Simulation summary

formula & system & method & remark & result \\
\hline
amorphous HfO$_2$ surface with an OH density of 6.7 nm⁻² & reaction [C5H7O2]* + HfI4 → I* + [C5H7O2]HfI3* at a full inhibitor layer of acetylacetone (enol) (bound by Hacac + OH* → C5H7O2* + H2O; 3.3 per nm²), less one molecule per cell,, 1.19 nm² cell & rev-vdW-DF2//r2SCAN+rVV10 & not checked against measurements; from a constrained structure, not a true saddle; one patch of a glass that a learned potential made; the constraint may raise the top & transition-state energy (relative to the separated reactants) 0.89 eV; activation barrier (from the adsorbed state) 1.85 eV \\
low-density amorphous SiO$_2$ network & reaction Si-O + HF → Si-F + H-O of one molecule with one Si-O bond, at one 1.61 Å bond picked as typical, with the attacked Si bonded to 4 O, and the leaving O to 2 Si at an angle of 146° to the bond & r2SCAN on r2SCAN+rVV10 geometries & barely checked against measurements; the glass is a bond-switching model; probably about 0.2 eV too low, to judge by coupled cluster on molecules; the attacked bond doesn't fully break & transition-state energy (relative to the free gas and the empty glass) 1.05 eV; activation barrier (from the molecule's lowest state beside the bond) 1.31 eV \\
pristine W(110) & reaction [C5H14NSi]* + HfCp(NMe2)3 → NMe2* + [C5H14NSi]Hf(C5H5)(NMe2)2* (HfCp(NMe2)3 = (cyclopentadienyl)tris(dimethylamido)hafnium) at a full inhibitor layer of (dimethylamino)trimethylsilane (bound by SiMe3(NMe2) → SiC5H14N* + ½ H2; 2.0 per nm²), 1.48 nm² cell & rev-vdW-DF2//r2SCAN+rVV10 & not checked against measurements; from a constrained structure, not a true saddle & transition-state energy (relative to the separated reactants) 2.61 eV; activation barrier (from the adsorbed state) 3.22 eV \\
bare Cu(111) & reaction HfCl4 → HfCl3* + Cl* at a full inhibitor layer of methanesulfonic acid (bound by MeSO3H → CH3SO3* + ½ H2; 5.4 per nm²), 1.48 nm² cell & optB88-vdW//r2SCAN+rVV10 & not checked against measurements; an inhibitor lifts off the surface, over an unknown barrier; from a constrained structure, not a true saddle; includes a rearrangement of the surface; the inhibitors move aside, over an unknown barrier; the reference layer relaxed to a lower form; the top may be a constrained point on the way into the layer & transition-state energy (relative to the separated reactants) -0.65 eV; shift of the transition-state energy by the inhibitor (inhibited less uninhibited surface, each at its best site) 0.05 eV \\
pristine Mo(110) & reaction Ru(tmm)(CO)3 → C7H5O3Ru* + H* (by C-H scission; Ru(tmm)(CO)3 = tricarbonyl(trimethylenemethane)ruthenium) at a full inhibitor layer of ethanol (bound by EtOH → C2H5O* + ½ H2; 5.9 per nm²), less one molecule per cell,, 1.54 nm² cell & r2SCAN+rVV10 & not checked against measurements; a lower path may exist; the inhibitors move aside, over an unknown barrier; the reference layer relaxed to a lower form; the top may be a constrained point on the way into the layer & transition-state energy (relative to the separated reactants) 0.31 eV; shift of the transition-state energy by the inhibitor (inhibited less uninhibited surface, each at its best site) 5.49 eV \\
a-SiC:H (42 at.% H, Si$_{40}$C$_{44}$H$_{60}$) & reaction Si-Si + HCl → Si-Cl + H-Si of one molecule with one Si-Si bond, at one 2.39 Å bond picked as typical, with the attacked Si bonded to 1 H, 2 C and 1 Si, and the leaving Si to 2 C and 2 Si at angles of 95°, 115° and 130° to the bond & PBE0-D3(BJ) on r2SCAN+rVV10 geometries & barely checked against measurements; the glass is a bond-switching model; probably about 0.2 eV too low, to judge by coupled cluster on molecules; the highest of 2 saddles & transition-state energy (relative to the free gas and the empty glass) 2.27 eV; activation barrier (from the molecule's lowest state beside the bond) 1.98 eV \\
amorphous SiO_x (x = 1.75) in a supercell of composition Si$_{40}$O$_{70}$ & reaction Si-O + NH3 → Si-NH2 + H-O of one molecule with one Si-O bond, at one 1.63 Å bond picked for a low transition state, with the attacked Si bonded to 4 O, and the leaving O to 2 Si at an angle of 140° to the bond & rev-vdW-DF2 on r2SCAN+rVV10 geometries & barely checked against measurements; the glass is a bond-switching model; probably about 0.2 eV too low, to judge by coupled cluster on molecules & transition-state energy (relative to the free gas and the empty glass) 0.42 eV; activation barrier (from the molecule's lowest state beside the bond) 1.05 eV \\
porous organosilicate glass (SiCOH) with a CH3:Si ratio of 2:3 (Si$_{27}$C$_{18}$O$_{45}$H$_{54}$ model) & reaction Si-O + NH3 → Si-NH2 + H-O of one molecule with one Si-O bond, mean over 3 typical bonds & rev-vdW-DF2 on r2SCAN+rVV10 geometries & barely checked against measurements; the glass is a bond-switching model; probably about 0.2 eV too low, to judge by coupled cluster on molecules & transition-state energy (relative to the free gas and the empty glass) 1.49 eV; activation barrier (from the molecule's lowest state beside the bond) 1.59 eV \\
amorphous Ta$_2$O$_5$ surface with an OH density of 4.7 nm⁻² & reaction [C4H9S]* + Ru(EtCp)2 → EtCp* + [C4H9S]Ru(EtCp) (Ru(EtCp)2 = bis(ethylcyclopentadienyl)ruthenium) at a full inhibitor layer of butanethiol (bound by BuSH + OH* → C4H9S* + H2O; 3.1 per nm²), less one molecule per cell,, 1.27 nm² cell & HSE06-D3(BJ)//r2SCAN+rVV10 & not checked against measurements; from a constrained structure, not a true saddle; one patch of a glass that a learned potential made; the products lie above the transition state; the slab has a lower form & transition-state energy (relative to the separated reactants) 0.97 eV \\
bare Ru(0001) & reaction [C3H7O]* + HfCl4 → Cl* + [C3H7O]HfCl3 at a full inhibitor layer of isopropanol (bound by iPrOH → C3H7O* + ½ H2; 3.8 per nm²), 1.57 nm² cell & rev-vdW-DF2//r2SCAN+rVV10 & not checked against measurements; from a constrained structure, not a true saddle; the top may be a constrained point on the way into the layer & transition-state energy (relative to the separated reactants) 0.31 eV \\
amorphous Al$_2$O$_3$ surface with an OH density of 7.2 nm⁻² & reaction O-H* + Mo(MeCp)(CO)2(NO) → O-Mo(CO)2(NO)* + MeCpH (Mo(MeCp)(CO)2(NO) = dicarbonyl(methylcyclopentadienyl)(nitrosyl)molybdenum) at a full inhibitor layer of acetic acid (bound by AcOH + OH* → C2H3O2* + H2O; 5.4 per nm²), less one molecule per cell,, 1.11 nm² cell & ωB97M-V//r2SCAN+rVV10 & not checked against measurements; a higher saddle may lie on the way; an unconfirmed saddle; one patch of a glass that a learned potential made; the reference layer relaxed to a lower form; the slab has a lower form & transition-state energy (relative to the separated reactants) 2.24 eV; activation barrier (from the adsorbed state) 3.30 eV; shift of the transition-state energy by the inhibitor (inhibited less uninhibited surface, each at its best site) 1.62 eV \\
(0001) surface of β-Si$_3$N$_4$ terminated by NH$_2$ (6.0 nm⁻²) and NH (6.0 nm⁻²) & etch step (*N)2SiF2 + HF(g) + MeOH(g) → (*N)SiF3 + *NH + CH3OH(g) (HF breaking the Si-N back bond, with MeOH as the proton's relay; once the site has reacted with 1 HF; the site also has a dative bond to *NH2), 1.50 nm² cell & HSE06-D3(BJ)//r2SCAN+rVV10 & r2SCAN+rVV10 missed its lab check on barriers; a lower path may exist & transition-state energy (relative to the separated reactants) -0.03 eV; reverse barrier (from the adsorbed products) 0.96 eV \\